Simulation summary

At the r²SCAN+rVV10 level, Fm-3m RbI(100) on Fd-3m Si(110), fit 2 shows a work of separation of 0.288 J/m², a shortest distance across of 2.65 Å and an interface dipole of -1.52 eV.
According to r²SCAN+rVV10, Fd-3m TiW(111) [bcc (111)] on R3m NiS(11-20) has a work of separation of 4.83 J/m², a shortest distance across of 2.30 Å and a contact potential of -2.21 eV.
According to r²SCAN+rVV10, Fm-3m Al(100) on I4/mcm Nb5Ge3(110), fit 4 has a work of separation of 3.37 J/m², a shortest distance across of 2.52 Å and a contact potential of 0.396 eV.
According to r²SCAN+rVV10, the half-Heusler ThNiSn(110)/tetragonal CuAlSe₂(110) interface has a work of separation of 1.49 J/m², a shortest distance across of 2.30 Å and an interface dipole of -1.36 eV.
According to r²SCAN+rVV10, the rhombohedral AlF₃(011̄2)/cubic BaTe(100) interface has a work of separation of 0.643 J/m², a shortest distance across of 2.46 Å and an interface dipole of 1.74 eV.
At the r²SCAN+rVV10 level, the bct In(101)/cubic LaPd₃(111) interface shows a work of separation of 2.17 J/m², a shortest distance across of 2.73 Å and a contact potential of 0.185 eV.
At the r²SCAN+rVV10 level, P63/mcm Hf5Al3N(0001) on Fm-3m Rh(111) shows a work of separation of 5.20 J/m², a shortest distance across of 2.34 Å and a contact potential of -0.662 eV.
According to r²SCAN+rVV10, the trigonal SiTe₂(0001)/hexagonal Ru(0001) interface has a work of separation of 2.33 J/m², a shortest distance across of 2.57 Å and a contact potential of -0.425 eV.
According to r²SCAN+rVV10, the hexagonal Hf₂S(0001)/rhombohedral KHoS₂(0001) interface, coincidence cell 3 (remark: this method failed a lab check: work of separation) has a work of separation of 0.504 J/m².
At the r²SCAN+rVV10 level, the orthorhombic PtO₂(110)/h-YInO₃(101̄0) interface shows a work of separation of 2.14 J/m², a shortest distance across of 2.00 Å and an interface dipole of 2.64 eV.
At the r²SCAN+rVV10 level, the orthorhombic In₄Te₃(010)/half-Heusler YPtSb(110) interface shows a work of separation of 0.753 J/m², a shortest distance across of 2.69 Å and an interface dipole of 0.252 eV.
At the r²SCAN+rVV10 level, the cubic SrPd₂(100)/tetragonal Cr₅B₃(001) interface shows a work of separation of 3.21 J/m², a shortest distance across of 2.44 Å and a contact potential of -0.568 eV.
According to r²SCAN+rVV10, R-3m KSmS2(10-14) on Fd-3m Si(110), fit 2 has a work of separation of 0.784 J/m², a shortest distance across of 2.25 Å and an interface dipole of -1.90 eV.
According to r²SCAN+rVV10, the cubic VN(100)/rhombohedral NiS(112̄0) interface has a work of separation of 1.28 J/m², a shortest distance across of 1.84 Å and a contact potential of -1.59 eV.
According to r²SCAN+rVV10, Pm-3m Cu3Au(110) on Fm-3m Au(110), fit 4 has a work of separation of 2.98 J/m², a shortest distance across of 2.50 Å and a contact potential of -0.675 eV.
According to r²SCAN+rVV10, the body-centered cubic Nb(110)/orthorhombic YBO₃(100) interface (remark: this method failed a lab check: work of separation) has a work of separation of 1.72 J/m².